Calculated properties

Cl at a Si site of the [001] Σ5 (210) symmetric tilt grain boundary in C1 (CaF2-type) NiSi2 (one solute per 1.30 nm² of boundary area) was studied in RPBE (remark: not checked against measurements), where its segregation energy from a substitutional site in bulk NiSi2 (negative if bound) (most stable site) equals -1.76 eV. Within r²SCAN, Cl substituting for Ni at the metastable form of the coincidence interface of Si-terminated NiSi2(111) with O-terminated α-quartz SiO2(0001) (most open Ni site substituted (one solute per 0.88 nm²), 7:4 commensurate cells, misorientation 19.1°, SiO2 strains 2.4% and 2.4%) (remark: not checked against measurements; an idealized interface, with no sites tried inside the SiO2; the partner has distorted; the clean interface may be only metastable; it has split into two defects; the solute relaxes over 1 Å off that site) is found to have a segregation energy from a substitutional site in bulk NiSi2 (negative if bound) of -6.51 eV.